{"compound": "gaseous MoCl5(NiPr2)", "system": "name: pentachloro(diisopropylamido)molybdenum", "method": "B2GP-PLYP-D3(BJ)//ωB97X-D3(BJ)", "remark": "not checked against measurements; the ion is at best metastable", "adiabatic ionization potential with rearrangement of the cation [eV]": 8.23}
{"compound": "an O vacancy holding one H in amorphous In-Ta oxide (In:Ta = 5:1)", "system": "Fermi level at the conduction band minimum, against ½O2 and ½H2", "method": "DD-PBE0", "remark": "a learned potential made the glass; not checked against measurements; single trapped electrons weren't searched, and may be lower in hybrids; at some sites another trap is over 1 eV lower", "standard deviation of the site-dependent formation energy for the charge state q = -1 [eV]": 0.64}
{"compound": "near-interface O vacancy in GeO2/Ge(001)", "system": "4.1 Å from interface 1 in a-GeO2, coordinated by 2 Ge", "method": "TASK", "remark": "one site in one model; shallow levels aren't counted", "defect charge stable across the Ge bandgap [e]": 0.00}
{"compound": "amorphous multicomponent oxide with In, Ga and Zn cations in a mole ratio of 3:1:1", "system": "O atom (bonded to 3 In at 1.99 to 2.13 Å), quenched structure 6, no defects", "method": "r2SCAN with semicore states", "remark": "such values missed their lab check; a learned potential made the glass; the sign means little, as η is near 1", "¹⁷O C_Q [MHz]": 4.61}
{"compound": "reaction cyclo[CH2CH2CHCHCH]* → CpH* + H* on Al/Cu-terminated θ-CuAl2(101)", "method": "harmonic transition-state theory on RPBE//rev-vdW-DF2", "log10 of the rate constant of the forward reaction in s⁻¹ at 200 °C": 6.4, "log10 of the rate constant of the forward reaction in s⁻¹ at 300 °C": 7.6, "log10 of the rate constant of the forward reaction in s⁻¹ at 400 °C": 8.6, "log₁₀(k_−1/s⁻¹), reverse step, per site with θ = 1 for each reacting adsorbate, T = 300 °C": 11.5}
{"compound": "acetic acid adsorbed on fluorinated bixbyite In2O3(111), with 10.1 F per nm²", "system": "0.56 intact molecules per nm²", "method": "r2SCAN+rVV10", "remark": "one of several forms of this termination", "slab deformation energy [eV]": 0.44, "deformation energy of the adsorbate [eV]": 0.24, "E_int between the deformed adsorbate and surface [eV]": -2.32, "E_ads,nl (nonlocal dispersion part of the adsorption energy) [eV]": -0.27}
{"compound": "hydroxylated α-Al2O3(0001), with 15.3 bridging OH per nm²", "system": "C atom (in a molecule with no bond to the surface; bonded to H and 2 C; one of 5 alike) of intact adsorbed PhSH, coverage 0.73 per nm²", "method": "HSE06 ΔSCF on r2SCAN+rVV10 geometries", "remark": "not checked against measurements", "core-level C 1s binding-energy shift (relative to C bonded to H and 2 C in gaseous PhSH, a mean over 5 such atoms) [eV]": -0.87}
{"compound": "clean Ta-terminated θ-TaN(0001)", "system": "ordered monolayer of the thiol C4H10S (R-SH → RS* + ½ H2, R = butyl), 4.48 molecules per square nanometre, with 1 in the computational cell", "method": "BEEF-vdW on rev-vdW-DF2 geometries", "remark": "this kind of calculation missed its lab check; such changes were mostly too negative", "ΔΦ [eV]": -1.86}